Computed values

The (11-20) surface plane of trigonal NbWMo (#156) (11.2 Å thick) was studied in r²SCAN, where its work function φ equals 4.55 eV.

A Bi_Ti center in monoclinic ordered Hf0.5Ti0.5O2 (#13) (with 25% bismuth) was studied in GGA-PBEsol, where its total magnetization of the cell equals 1 μB and its largest atomic spin magnetic moment equals 0.125 μB.

Within GGA-PBEsol, the (100) surface of Sr2ZrTiO6 (I4/m) (5.6 Å film) is found to have a surface energy of 0.99 J/m2.

A (100)-oriented slab of HfTi2 (thickness ≈ 7 Å, indexed as {111} in the underlying cubic cell, Ta substituted for the outermost Ti) was studied in GGA-PBEsol, where its calculated VBM–CBM gap equals 0.00 eV.

A neutral V_Te center (site 2 of 5) in a sheet of BiSb3SeTe5 (20 atoms per supercell) was studied in GGA-PBEsol, where its vertical height h between the lowest and highest atoms equals 7.319 Å, its mean radial displacement of the defect's first coordination shell (positive outward) equals -0.071 Å and its displacement d_max of the most displaced host atom equals 0.206 Å.

The (110) surface plane of tetragonal ordered Zr0.5Ti0.5N (#123) (8.9 Å thick) was studied in GGA-PBE, where its work function φ equals 2.38 eV.

tetragonal Pb2RuTaO6 (#123) was studied in BLYP, where its near-Fermi-level density of states (DOS, window half-width ≈ 0.4 eV) equals 0.295 states/eV per atom, its spin polarization near E_F equals -29.76 % and its largest atomic spin magnetic moment equals 0.618 μB.

Within PET-MAD-S 1.6 (machine-learned potential), a neutral Si-on-C antisite (next to 1 Si and 3 Ta) in TaSiC2 (P63mc) (32-atom cell, from the pure elements) is found to have a ΔE_f of 3.87 eV.